Crystal & Case & Functional & Closest approach of the molecule's Hf to any inhibitor H atom [Å] & Vertical distance of the precursor's Hf above the undisturbed layer's highest heavy atom [Å] & Adsorbate net charge from Bader analysis [e] \\
\hline
clean Ru(0001) & tetrakis(tert-butoxo)hafnium adsorbed on a full inhibitor layer of butanethiol (bound by BuSH → C4H9S* + ½ H2; 5.7 per nm²), less one molecule per cell,, supercell area of 1.57 nm² & r²SCAN+rVV10 & 3.46 & 3.4 & 0.01 \\
clean Cu(111) & tetrakis(dimethylamido)hafnium adsorbed on a full inhibitor layer of ethanol (bound by EtOH → C2H5O* + ½ H2; 4.7 per nm²), supercell area of 1.48 nm² & r²SCAN+rVV10 & 3.12 & 3.8 & 0.01 \\
clean W(110) & (cyclopentadienyl)tris(dimethylamido)hafnium adsorbed on a full inhibitor layer of 3-hexyne (bound by hexyne → C6H9* + ½ H2; 3.4 per nm²), supercell area of 1.48 nm² & r²SCAN+rVV10 & 3.39 & 3.5 & 0.02 \\